simple cubic germanium by GGA-PBE -> density 6.06 g/cc, energy relative to the most stable decomposition products 245 meV per atom, crystal binding energy relative to isolated atoms 3.49 eV per atom, Fermi-level density of states 0.48 per eV per atom; vs experimental value: Ge (Fd-3m): density = 5.33 g/cm³ (300 K, intrinsic); Ge (diamond structure, Fd-3m): cohesive energy = 372 kJ/mol
CsCaCo4P4 (P4/mmm) by r²SCAN -> density 5.02 g/cc, energy relative to the most stable decomposition products 22 meV per atom, crystal binding energy relative to isolated atoms 4.21 eV per atom, Fermi-level density of states 0.45 per eV per atom
Ba₂ScPaO₆ (Fm3̄m) by r²SCAN -> density 6.85 g/cc, energy relative to the most stable decomposition products -57 meV per atom, crystal binding energy relative to isolated atoms 6.80 eV per atom
Ni<sub>9</sub>Al<sub>7</sub> (#221), spin-restricted by GGA-PBE -> density 6.24 g/cc, crystal binding energy relative to isolated atoms 4.76 eV per atom, Fermi-level density of states 0.56 per eV per atom
CoHfF<sub>6</sub> (#2) by r2SCAN+U -> density 4.96 g/cc, energy relative to the most stable decomposition products 15 meV per atom
CaBe2Ge2-type YIr<sub>2</sub>Si<sub>2</sub> by r²SCAN -> density 10.61 g/cc, energy relative to the most stable decomposition products 28 meV per atom, crystal binding energy relative to isolated atoms 6.69 eV per atom, Fermi-level density of states 0.44 per eV per atom
YTiCl<sub>7</sub> (#146) by r2SCAN+D4 -> density 2.58 g/cc, energy relative to the most stable decomposition products 95 meV per atom
KCN (P63mc) by r²SCAN -> density 1.17 g/cc, energy relative to the most stable decomposition products 196 meV per atom, crystal binding energy relative to isolated atoms 4.72 eV per atom; vs experimental value: KCN (cubic, Fm-3m): density = 1.52 g/cm³
KLi<sub>2</sub>P (#225) by r²SCAN -> density 1.90 g/cc, energy relative to the most stable decomposition products 152 meV per atom, crystal binding energy relative to isolated atoms 2.36 eV per atom
CsMoBr₃ (C2/c) by r2SCAN+U -> density 4.30 g/cc, energy relative to the most stable decomposition products 101 meV per atom
Al(OH)<sub>3</sub> (aluminium hydroxide) (#8) by r2SCAN+rVV10 -> density 2.51 g/cc, energy relative to the most stable decomposition products 22 meV per atom, crystal binding energy relative to isolated atoms 4.66 eV per atom; vs experimental value: Al(OH)3 (P21/c): cohesive energy = 716.42 kcal/mol (enthalpy of atomisation at 298.15 K); Al(OH)3 (gibbsite, γ, P21/c): density = 2420 kg/m³ (293 K)
MnFe<sub>4</sub>Al<sub>3</sub> (#123) by GGA-PBEsol -> density 6.71 g/cc, Fermi-level density of states 1.03 per eV per atom
WS4 (Cm), no spin by r2SCAN+rVV10 -> density 5.00 g/cc, crystal binding energy relative to isolated atoms 4.64 eV per atom
MnTaO<sub>3</sub>F (#31) by r2SCAN+U -> density 6.86 g/cc, energy relative to the most stable decomposition products 40 meV per atom
CsMnVO4 (I-4) by r2SCAN+U -> density 3.48 g/cc
MoOs (#221) by r²SCAN -> density 15.83 g/cc, crystal binding energy relative to isolated atoms 6.49 eV per atom, Fermi-level density of states 1.334 per eV per atom